Simulation summary

Formula; Symmetry; Functional; Result
HgGe2Bi2; P-1; r2SCAN+rVV10; net magnetic moment 0.00 μB per atom
(111) GaTi2SbO8 surface; P21/c; r²SCAN; ionization potential 7.88 eV
K3TlTi2Nb2Te8; P-3m1; r²SCAN; formation energy -0.81 eV per atom
NaSrCd2GeBi; P21/m; G0W0 from HSE06 with spin-orbit coupling; "inversion energy by G0W0 (negative if inverted) -0.27 eV; margin of the class by G0W0 0.27 eV; lasting inversion energy by G0W0 -0.27 eV"
YRuGaSb3; P4/nmm; r2SCAN+rVV10; formation energy -0.43 eV per atom
WNiB; Pnma; r²SCAN; "density 13.72 g/cm³; energy above competing phases 14 meV/atom; cohesive energy 6.64 eV/atom; states at Fermi level 0.55 per eV per atom"
Cu4IrO4; Pmm2; r²SCAN; theoretical band gap 0.00 eV
SrLa3Y3HfO12; P1; HSE06; "theoretical least direct gap 6.12 eV; theoretical band gap with spin-orbit coupling 6.10 eV"